DFT results

| formula | symmetry | theory | result |
|---|---|---|---|
| rutile (titanium(IV) oxide) | - | vdW-DF-cx | energy relative to the anatase structure -13.88 meV/atom |
| InAlGa2S6 (indium aluminum gallium sulfide) | #8 | PBEsol | volume 20.0 Å³ per atom |